DFT results

compound  space group  case  method  remark  result
corundum (Al₂O₃)  -  Zr atom occupying an Al lattice site adjacent to a La atom occupying an Al lattice site, charge -1, spin 1, about C1 symmetry, nucleus: O with 2 Al at 1.72 to 1.80 Å, 1 Zr at 2.13 Å and 1 La at 2.16 Å, 2.13 Å from the atom with the most spin  r2SCAN on HSE06 geometries  in a test radical the isotropic part was over 25% off the all-electron value  isotropic hyperfine parameter a for ¹⁷O -0.30 MHz; electron–nuclear dipolar coupling constant T for ¹⁷O (A∥ = A_iso + 2T) 1.27 MHz
zircon-type HfSiO₄  -  Y atom occupying a Hf lattice site adjacent to a N atom occupying an O lattice site, charge 0, spin 1, about Cs symmetry, nucleus: O with 1 Si at 1.58 Å, 1 Hf at 2.13 Å and 1 Y at 2.38 Å, 2.61 Å from the atom with the most spin  PBEsol on HSE06 geometries  -  isotropic hyperfine parameter a for ¹⁷O -1.69 MHz; electron–nuclear dipolar coupling constant T for ¹⁷O (A∥ = A_iso + 2T) -3.26 MHz; ¹⁷O quadrupole coupling constant -2.69 MHz; ∫(ρ↑ − ρ↓) dV over the atom's Voronoi cell 0.058 electrons
monoclinic HfO₂  P2₁/c, no. 14  Zr atom occupying a Hf lattice site adjacent to a Ti atom occupying a Hf lattice site, charge +1, spin 1/2, about C1 symmetry, nucleus: O with 1 Zr at 2.03 Å and 2 Hf at 2.07 to 2.15 Å, 2.75 Å from the atom with the most spin  HSE06  -  isotropic hyperfine parameter a for ¹⁷O -6.08 MHz; electron–nuclear dipolar coupling constant T for ¹⁷O (A∥ = A_iso + 2T) -6.35 MHz; ¹⁷O quadrupole coupling constant 0.86 MHz; electric field gradient asymmetry parameter 0.48; ∫(ρ↑ − ρ↓) dV over the atom's Voronoi cell 0.035 electrons; integrated s spin density inside the atomic PAW sphere 0.001 electrons
Hf1 O4 Zr1  Pc, no. 7  interstitial H atom adjacent to an Y atom occupying a Zr lattice site, polar orthorhombic phase, Hf and Zr in alternate (001) planes, charge +1, spin 1/2, about C1 symmetry, nucleus: O with 2 Hf at 2.06 to 2.33 Å, 1 Zr at 2.20 Å and 1 O at 2.34 Å, 2.34 Å from the atom with the most spin  HSE06  a lower, rearranged state exists  isotropic hyperfine parameter a for ¹⁷O -43.6 MHz; electron–nuclear dipolar coupling constant T for ¹⁷O (A∥ = A_iso + 2T) -53.8 MHz; ¹⁷O quadrupole coupling constant -5.24 MHz; electric field gradient asymmetry parameter 0.35; ∫(ρ↑ − ρ↓) dV over the atom's Voronoi cell 0.331 electrons; integrated s spin density inside the atomic PAW sphere 0.008 electrons